Simulation summary

- chalcopyrite CuAlS2, Ti on the Cu site, 1/8 substitution: DFT (LDA) (remark: doubtful: the moment doesn't fit the electron count, so bands are partly filled on this k-mesh) total magnetization of the cell 2.852 μB, largest local spin magnetic moment μ_spin 2.259 μB
- lutetium copper lead selenide (LuCuPbSe3) (Cmcm, no. 63), Zr on the Lu site, 1/6 substitution: DFT-PBEsol (remark: doubtful) total magnetization of the cell 0.243 μB, largest local spin magnetic moment μ_spin 0.067 μB